Mg3Ge2O5(OH)4 (P31m) / GIPAW in r2SCAN-L, on the structure from r2SCAN / shift of ²⁵Mg: 15.4 ppm